[r2SCAN+D3(BJ)] MgB2C2 (space group Pnnm), (001) surface, 8.3 Å film: CBM depth below vacuum = 3.6 eV
[r2SCAN+D3(BJ)] ordered ZrBr2.5Cl0.5 (space group Amm2, #38), neutral Zr(i) center, 32-atom cell: max. displacement of host atoms = 0.494 Å
[r2SCAN] Zr2PdNi3In2 (space group P-4m2, #115), neutral V(Ni) center (site 3 of 3), 32-atom cell: DOS within ~0.4 eV of EF = 0.667 states/eV per atom
[HSE06] Nb2TiVS6O2 (space group C2/m, #12) (remark: doubtful: it includes the strain energy of another functional's geometry): mixing energy relative to Nb2TiVO8 and Nb2TiVS8 in the Cmmm structure = 4.663 meV atom⁻¹